Sc6ZnIn in P4/mmm, Cd substituting for Zn, 1 in 4 | r2SCAN | density of states within about 0.4 eV of the Fermi energy 1.335 states/eV per atom
Ag2Co6CuIrAl6 in I4mm | r2SCAN | computed band gap 0.00 eV
hexagonal In2Ni6SbSn in P-6m2, No. 187, Co atom occupying a Ni lattice site (next to 2 In, 6 Ni and 3 Sb), 1 of 24 replaced | HSE06 | substitutional energy 1.10 eV
monoclinic Cd4HgSe5TeZn in Cm, No. 8 | PET-MAD-S 1.6 (machine-learned potential) | Voigt–Reuss–Hill shear modulus 15.52 GPa | Young's modulus (Voigt–Reuss–Hill average) 41.93 GPa | frequency of the highest optical mode at Γ in the computed cell 201.4 cm^-1 | energy of mixing ΔE_mix (reference states: Cd4Zn2Se5Te and Cd4Hg2Se5Te, both in space group Cm) 4.219 meV/atom | polycrystalline Poisson's ratio ν (Hill average) 0.350 | longitudinal acoustic velocity (polycrystalline average) 3.371 km/s